Calculations on monoclinic Cd2Cs2O3 (space group P2_1/m, No. 11) with r2SCANh yield an atomic volume of 22 Å³/atom.
With r2SCAN meta-GGA, we obtain for monoclinic Al2MgCaSi2N6 (space group Pc, No. 7) a bulk modulus of 178 GPa.
With r2SCAN meta-GGA, we obtain for the (210) surface plane of cubic NbAlSrBaO6 (space group F-43m, No. 216) an E_surf of 1.3 J/m2.
Calculations on orthorhombic VMgSrO5 (space group P2_12_12_1, No. 19) with r2SCAN+U yield an atomic volume of 13 Å³/atom.